Computed values

According to HSE06 hybrid DFT, tetragonal LaSc2Zn in #99 has an average volume per atom of 25.8 Å^3/atom.